Calculated properties

| compound | symmetry | case | functional | remark | result |
|---|---|---|---|---|---|
| MgHg3RhNi | C2/m | at 8 GPa | optB88-vdW | - | electronic DOS in a window of about ±0.2 eV centered on the Fermi energy 0.422 states/eV per atom |
| Mg6ZnO7 | I4/mmm | +0.8% biaxial strain in the (110) plane | r²SCAN | - | out-of-plane strain ε_⊥ for the (110) orientation -0.534 % |
| BiS2 | P-1 | - | rVV10 | - | formation energy from the elements -0.39 eV atom⁻¹ |
| ordered Mg0.2Hg0.8Se0.8Te0.2 | I-4m2 | - | r²SCAN+SOC | doubtful: it includes the strain energy of another functional's geometry | formation energy from the elements -0.49 eV atom⁻¹ |
| TaTiW3 | I4mm | - | PBEsol | - | formation energy from the elements -0.06 eV atom⁻¹ |
| CdAgSr2 | Amm2 | with the lattice vectors of Sr2AgZn | MN15-L | - | electronic DOS in a window of about ±0.2 eV centered on the Fermi energy 0.727 states/eV per atom; mean Fermi velocity ⟨v_F⟩ 3.929 10⁵ m/s |
| InSc3O | Pm-3m | - | vdW-DF3-opt2 | - | electronic DOS in a window of about ±0.2 eV centered on the Fermi energy 0.650 states/eV per atom |
| ordered AlP0.5As0.5 | R-3m | (0001)-plane biaxial strain: +1.6% | r²SCAN | - | lowest optical phonon frequency at Γ (imaginary shown as negative) 77.87 cm⁻¹ |
| Ba2GaNbO6 | I4/mmm | on the lattice of Sr2GaNbO6 | HSE06 | - | calculated band gap E_g 5.08 eV |
| GaPt2Mn | Fm-3m | - | LDA | - | magnetic moment per atom 0.98 μB per atom |
| ordered Hf0.75Zr0.25O2 | P-43m | - | LDA | - | volume per atom 10.5 Å^3/atom |
| PdNi3 | Pm-3m | with the lattice vectors of Ni3Fe | HISS | without LO-TO splitting | highest-frequency Γ mode without LO–TO splitting 317 cm⁻¹ |
| MoTi3Si2Ge2 | Pmm2 | - | HSE06 | - | calculated band gap E_g 0.00 eV |
| ordered Ba0.5Sr0.5LuSe3 | Cm | - | r²SCAN | - | direction-averaged hole mass m_h (harmonic mean) 0.759 m_e |
| Ta2NbSiC4 | P3m1 | - | MACE-MPA-0 (machine-learned potential) | - | Voigt–Reuss–Hill shear modulus 41.01 GPa; VRH Young's modulus 113.5 GPa; elastic stiffness c11 231.3 GPa; elastic stiffness c12 126.8 GPa; elastic stiffness c13 126.9 GPa; elastic stiffness c33 245.5 GPa |
| Sn2Pb2MgS5 | R3m | - | r²SCAN | - | volume per atom 24.1 Å^3/atom |
| GaIn2N2As | P3m1 | - | HSEsol | - | electronic DOS in a window of about ±0.2 eV centered on the Fermi energy 0.066 states/eV per atom |
| FeAgI4 | I-4 | - | MACE-MPA-0 (machine-learned potential) | not the ground state; without LO-TO splitting | highest-frequency Γ mode without LO–TO splitting 204 cm⁻¹ |
| TaSi | Pnma | - | HSE06 | without LO-TO splitting | highest-frequency Γ mode without LO–TO splitting 449 cm⁻¹ |
| CdZn3Sn2O8 | R-3m | - | PBEsol | doubtful: the gap is so narrow that the bands may be inverted | direction-averaged hole mass m_h (harmonic mean) 1.509 m_e |
| Ga5PBi3Sb | Imm2 | - | LAK | doubtful: it includes the strain energy of another functional's geometry | formation energy from the elements -0.12 eV atom⁻¹ |
| ordered Mg0.5Zn0.5Se | P-4m2 | - | GW (G₀W₀@HSE06) | - | calculated smallest valence-to-conduction band gap at the same k-point 3.593 eV |
| Pt5Ba | P6/mmm | - | WC | - | volume per atom 19.1 Å^3/atom |
| CuTlSe2 | P-4m2 | - | r²SCAN | - | elastic stiffness c44 26.77 GPa; Hill-averaged Poisson ratio 0.350; polycrystalline longitudinal elastic wave velocity v_l 3.373 km/s; transverse acoustic velocity v_T in polycrystalline form 1.622 km/s; elastic Debye temperature θ_D 183.9 K |